Compound; Symmetry; Case; Theory; Remark; Result
In2MnZr2S6; C2/m; Cd-on-In substitution, sublattice concentration 1/6; MACE-MPA-0 (machine-learned potential); not the ground state; substitution energy 0.45 eV
Mn3Co5Ni2; P4/mmm; (110) surface plane, film 6.9 angstroms in thickness; BEEF-vdW; not the ground state; net magnetic moment 2.04 μB per atom
LaNiCuSi2; I-4m2; (100) surface plane, film 4.1 angstroms in thickness; DFT-HSE06; -; theoretical band gap 0.00 eV
Sc2MoGa5; I4mm; (100) surface, 15.3 Å film; DFT-HSE06; -; density of states within about 0.2 eV of the Fermi level 0.299 states/eV per atom
MgLaNiAl; Cmc21; -; r²SCAN+rVV10; -; formation energy -0.39 eV per atom
Sc9NbGe6; P1; middle pair; DFT-PBEsol; doubtful: the average over energy may be far from the value at the Fermi level itself, and can even change the other way; density of states within about 0.4 eV of the Fermi level 0.683 states/eV per atom
Sc4Pt2CuZn; -; (11-20) surface slab, approximately 9 Å thick, {110} in cubic notation, with gold replacing the outermost copper; WC; -; density of states within about 0.2 eV of the Fermi level 0.809 states/eV per atom
Na2HOBr; P2_1/m; -; DFT-r2SCAN; -; "lattice constant a 6.224 Å; lattice constant b 3.746 Å; lattice constant c 7.467 Å"
NiAs-type aluminum monophosphide; -; Ir-on-Al substitution, 2.78% Ir doping; DFT-HSE06; doubtful; density of states within about 0.4 eV of the Fermi level 0.136 states/eV per atom
Hg4Mg8Te7SSe4; P3m1; -; MACE-MPA-0 (machine-learned potential); -; "shear modulus (Hill average) 13.96 GPa; Young's modulus (Hill average) 37.08 GPa; elastic constant C11 59.79 GPa; elastic constant C12 28.52 GPa; elastic constant C13 21.92 GPa; elastic constant C33 59.17 GPa"
BaPd2InAl; P4/nmm; (100) surface, 9.1 Å film; DFT-r2SCAN; -; density of states within about 0.2 eV of the Fermi level 0.587 states/eV per atom
Cd4Zn2S3Te3; P3m1; Hg-on-Cd substitution (site 2 of 4), sublattice concentration 1/12; DFT-PBEsol; -; theoretical gap between filled and empty levels 0.018 eV
La2Pt3InSi4; C222; As-on-Si substitution (site 3 of 3), sublattice concentration 1/12; r²SCAN+SOC; -; density of states within about 0.4 eV of the Fermi level 0.287 states/eV per atom
Heusler NbCo2Al; -; (110) surface plane, film 4.2 angstroms in thickness; HSE12s; -; "density of states within about 0.2 eV of the Fermi level 0.271 states/eV per atom; spin polarisation near the Fermi level -43.93 %; largest spin moment on one atom 1.782 μB"
MgMnSi; P4/nmm; -; DFT-r2SCAN; doubtful; bulk modulus 74 GPa
LaPd5Ag2; I4/mmm; (100) surface plane, film 8.3 angstroms in thickness; MACE-MPA-0 (machine-learned potential); -; surface energy 1.10 J/m²